## otherwise H-covered diamond(110), reaction H(g) + Cl* → HCl(g) (abstraction by a radical) at a surface C atom, a neighbouring C bears H, 1.07 nm² cell
r2SCAN+rVV10 results
ΔZPE of reaction (separated reactants → separated products): 0.12 eV